Simulation summary

Al4HfZrC5 (R3m), N substituting for C (site 4 of 5), 1 in 15
functional: r2SCAN meta-GGA
substitution energy: -3.43 eV

InGaSSe (Cm), antimony dopant on a sulfur site (Sb_S), 1 out of 9
functional: PBEsol+D3(BJ)
remark: doubtful: it includes the strain energy of another functional's geometry
substitution energy: 2.45 eV

Ru₅Ir (R32), copper dopant on an iridium site (Cu_Ir), 1 out of 4
functional: DFT-LDA
remark: doubtful: it includes the strain energy of another functional's geometry
substitution energy: 1.34 eV

CsMn₂P₂ (I4/mmm), barium dopant on a cesium site (Ba_Cs), 1 out of 5
functional: DFT-LDA
remark: doubtful: it includes the strain energy of another functional's geometry
substitution energy: -1.14 eV